## Ce-Ga compound Ce₃Ga (Pm-3m)
r2SCAN results
absorption of a small sphere in water (400 to 700 nm): 14 μm²/μm³
absorption of a small sphere in water (700 to 1350 nm): 3.1 μm²/μm³

## La2MgZn3Ga4 (P-4m2)
r2SCAN results
absorption of a small sphere in water (400 to 700 nm): 13 μm²/μm³
absorption of a small sphere in water (700 to 1350 nm): 5.2 μm²/μm³

## ordered Sr₀.₂Ca₀.₈Mg (P4/mmm)
r2SCAN results
absorption of a small sphere in water (400 to 700 nm): 35 μm²/μm³
absorption of a small sphere in water (700 to 1350 nm): 8.1 μm²/μm³

## zirconium tantalum nitride (ZrTa₃N₆) (P2₁/m)
r2SCAN results
absorption of a small sphere in water (400 to 700 nm): 6.3 μm²/μm³
absorption of a small sphere in water (700 to 1350 nm): 6.0 μm²/μm³

## MgSb3 (Cmcm)
r²SCAN+rVV10 results
absorption of a small sphere in water (400 to 700 nm): 15 μm²/μm³
absorption of a small sphere in water (700 to 1350 nm): 3.0 μm²/μm³

## Zr-Ti-Ru compound ZrTi₄Ru (C2/m)
r2SCAN results
absorption of a small sphere in water (400 to 700 nm): 11 μm²/μm³
absorption of a small sphere in water (700 to 1350 nm): 4.1 μm²/μm³

## Ba-Sn compound BaSn₃ (P6₃/mmc)
r2SCAN results
absorption of a small sphere in water (400 to 700 nm): 11 μm²/μm³
absorption of a small sphere in water (700 to 1350 nm): 3.5 μm²/μm³

## Ag3TeS3 (P21/m)
r2SCAN results
absorption of a small sphere in water (400 to 700 nm): 13 μm²/μm³
absorption of a small sphere in water (700 to 1350 nm): 10 μm²/μm³

## ScZnAlGe2 (P3m1)
r2SCAN results
absorption of a small sphere in water (400 to 700 nm): 9.3 μm²/μm³
absorption of a small sphere in water (700 to 1350 nm): 3.4 μm²/μm³

## Mg-Ag-Zn-Al compound MgAgZnAl₂ (I4mm)
r2SCAN results
absorption of a small sphere in water (400 to 700 nm): 9.5 μm²/μm³
absorption of a small sphere in water (700 to 1350 nm): 3.9 μm²/μm³

## La-Ni-Cu-Ga compound LaNiCu₂Ga (Imm2)
r2SCAN results
absorption of a small sphere in water (400 to 700 nm): 19 μm²/μm³
absorption of a small sphere in water (700 to 1350 nm): 4.4 μm²/μm³

## yttrium palladium aluminum silicide (Y₂Pd₄AlSi₃) (P-4m2)
r2SCAN results
absorption of a small sphere in water (400 to 700 nm): 26 μm²/μm³
absorption of a small sphere in water (700 to 1350 nm): 6.8 μm²/μm³